[scalar-relativistic r²SCAN] pair of neutral Sc and I atoms in vacuum, lowest electronic state found, spin-unrestricted: net number of unpaired electrons at 0.9 Å = 0.00, net number of unpaired electrons at 1 Å = 0.00, net number of unpaired electrons at 1.1 Å = 4, net number of unpaired electrons at 1.2 Å = 4, net number of unpaired electrons at 1.3 Å = 2, net number of unpaired electrons at 1.4 Å = 2
[PBEsol ΔSCF on r²SCAN+rVV10 geometries] a-Al₂O₃ with OH coverage of 7.2 nm⁻², C atom (bonded to 3 H and C) of intact adsorbed butanal, coverage 0.90 per nm² (remark: not checked against measurements; one small patch, and a learned potential made the glass; the surface is metastable, as it has a lower form): core-level C 1s binding-energy shift (relative to C bonded to 3 H and C in gaseous butanal) = -0.21 eV
[rev-vdW-DF2//r²SCAN+rVV10] bare Cu(111), trichloro(propyl)silane adsorbed, 0.88 nm² cell (remark: this method missed its lab check on desorption): adsorption energy for molecular (undissociated) adsorption, negative if favourable = -0.57 eV
[r²SCAN + a Boltzmann size-effect model] B2 ScAl (Pm-3m, cubic), (110) top surface, current in that plane and perpendicular to [001], single crystal with fully diffuse surfaces (remark: not checked against measurements; its bulk resistivity comes from a calculation that missed its lab check): line resistivity at 295 K (5 nm CD, aspect ratio 1) = 49.7 μΩ cm, line resistivity at 295 K (10 nm CD, aspect ratio 1) = 32.3 μΩ cm, line resistivity at 295 K (20 nm CD, aspect ratio 1) = 23.2 μΩ cm
[HSE06 on r²SCAN geometries] amorphous In-Ga-Zn oxide (In:Ga:Zn = 4:2:3), In atom (neighbours O at 2.08, 2.13, 2.15, 2.24 and 2.26 Å; nearest metal Zn at 3.05 Å; 5.62 Å from the defect) at an O vacancy (charge +1; the missing O was bonded to 2 In and 2 Zn; nearest metals In at 2.0 Å, Zn at 2.2 Å, Zn at 2.6 Å, In at 3.2 Å and In at 3.5 Å) (remark: a learned potential made the glass; it may ionize in a larger cell; this form is never the stable one in HSE06): s-orbital spin population in the atom's PAW sphere = 0.015 electrons, p-orbital spin population in the atom's PAW sphere = 0.008 electrons, d-orbital spin population in the atom's PAW sphere = 0.004 electrons
[PBEsol ΔSCF on r²SCAN+rVV10 geometries] (2×2)-O_hcp/Ru(0001) at θ_O = 0.25, N atom (bonded to 3 Si) of intact adsorbed trisilylamine, coverage 0.99 per nm² (remark: not checked against measurements; at best metastable, as a reacted form is lower): N 1s chemical shift from nitrogen bonded to 3 Si in the free SiH₃(NSi₂H₆) molecule, vacuum-referenced by adding the adsorbate-free surface's work function = -0.72 eV
[r²SCAN] amorphous mixed oxide of indium, gallium and zinc in the atomic proportions 1:1:2, O atom (of a hydroxyl; neighbours Ga at 1.89 Å (which has 4 O), Zn at 2.16 Å (3 O), In at 2.50 Å (6 O); H at 0.966 Å; 0.97 Å from the defect) at interstitial H (charge -1; as a hydroxyl; nearest metals Ga at 2.5 Å, Zn at 2.8 Å, In at 2.9 Å, Ga at 3.0 Å and Zn at 3.3 Å) (remark: such values missed their lab check; a learned potential made the glass; metals trap two of the electrons, and in HSE06 such forms are almost never as stable as charge +1; includes a lasting rearrangement of the glass): oxygen-17 quadrupolar coupling C_Q = -6.63 MHz, quadrupolar asymmetry parameter η_Q = 0.80
[r²SCAN+rVV10] bare a-InGaZnO₄, O atom (bonded to Ru, and to In of the surface) of intact adsorbed RuO4, coverage 0.86 per nm² (remark: one small patch, and a learned potential made the glass): O–Ru bond length = 1.79 angstrom, length of the O-In bond to the substrate = 2.23 angstrom, perpendicular height above the outermost heavy atom of the adsorbate-free substrate = 0.0 angstrom
[HISS] near-interface O vacancy in a-Al₂O₃/β-Ga₂O₃(-201), 1.1 Å into the amorphous Al2O3 from interface 1 (remark: one site in one model; a lower structure may be missing; the same calculation in HSE06 missed its lab check): (+2/0) trap energy level above the β-Ga₂O₃ valence band (E_T − E_V) = 4.33 eV
[harmonic transition-state theory on optB88-vdW//rev-vdW-DF2] the reaction CH3C* → CH2C* + H* on W(110) (remark: the same calculation in rev-vdW-DF2 missed its lab check on barriers): log10 k_fwd (s⁻¹) at 200 °C = 6.4, log10 k_fwd (s⁻¹) at 300 °C = 7.4, log10 k_fwd (s⁻¹) at 400 °C = 8.1, log10(k_rev/s⁻¹) at 300 °C, per site at unit coverages = 7.5
[r²SCAN+rVV10] TiF₄ adsorbate on the clean (0001) surface of cobalt, coverage 1.19 per nm², intact: E_def,surf = 0.20 eV, energy cost of distorting the adsorbate from its free geometry to its adsorbed geometry = 2.75 eV, interaction term of the adsorption energy, with adsorbate and surface in their deformed geometries = -3.70 eV, nonlocal dispersion contribution to the adsorption energy = -0.40 eV, ΔZPE of adsorption = 0.00 eV, ω_max of the adsorbate (harmonic) = 728 cm^-1
[harmonic transition-state theory on rev-vdW-DF2] surface reaction AlH(CH₃)₂* + TaCl₅* ⟶ AlH(CH₃)₂Cl* + TaCl₄* on the Al-terminated Al₃Ta(110) slab (remark: this method missed its lab check on barriers; the program warned about an electronic state): log10(k_rev/s⁻¹) at 300 °C, per site at unit coverages = -0.2
[B2GP-PLYP-D3(BJ)//ωB97X-D3(BJ)] gas-phase dissociative electron attachment e⁻ + SbH2(OEt) → SbH2 + OEt⁻ (remark: not checked against measurements): thermodynamic threshold energy at 0 K = 1.15 eV
[scalar-relativistic PBE0] an isolated pair of neutral I and Hf atoms, lowest electronic state found, relative to the separate atoms (remark: not checked against measurements; lacks spin-orbit coupling, which matters here): interaction energy at a separation of 1.1 Å = 196.1 eV, interaction energy at a separation of 1.2 Å = 130.9 eV, interaction energy at a separation of 1.3 Å = 88.39 eV, interaction energy at a separation of 1.4 Å = 59.99 eV, interaction energy at a separation of 1.5 Å = 40.45 eV, interaction energy at a separation of 1.6 Å = 26.90 eV
[r²SCAN+rVV10] monoclinic (P21/c) Hf₀.₅Zr₀.₅O₂ with La on 12.5% and Si on 6.25% of cation sites and compensating vacancies on 3.12% of O sites, stress-free, one quasi-random Hf13Zr13La4Si2O62 cell: average Bader charge per La atom = 2.15 e, average Bader charge per Hf atom = 2.70 e, average Bader charge per Zr atom = 2.68 e, average Bader charge per Si atom = 3.30 e, average Bader charge per O atom = -1.37 e
[a collision-limit estimate on PBE0-D3(BJ)] the gas-phase reaction WF5(OH) → WF5 + OH (remark: not checked against measurements): log₁₀ of the upper-bound high-pressure-limit rate coefficient in s⁻¹ at 200 °C = -25.0, log₁₀ of the upper-bound high-pressure-limit rate coefficient in s⁻¹ at 300 °C = -17.5, log₁₀ of the upper-bound high-pressure-limit rate coefficient in s⁻¹ at 400 °C = -12.2